Sc2V2Ge2N (I4/mmm) / r2SCAN meta-GGA / volume: 16 Å³ per atom
Ti3Co2Zn (P4/mmm) / r2SCAN meta-GGA / colour CIELAB (L*): 74 / colour CIELAB (a*): 2 / colour CIELAB (b*): -3 / colour CIELAB (C*): 4
Rb2CeCoO4 (I-4) / r2SCAN+U / energy above hull: 99 meV/atom / density: 4.73 g/cm³
Ba2Ga2Ge2As (C2/m) / r2SCAN meta-GGA / quadrupole coupling size (Ga): 16.0 MHz / highest NQR line (Ga): 8.11 MHz / field gradient Vzz (Ge): -3.06 ×10²¹ V/m² / field gradient's asymmetry (Ge): 0.32 / quadrupole coupling size (Ge): 14.5 MHz / highest NQR line (Ge): 2.40 MHz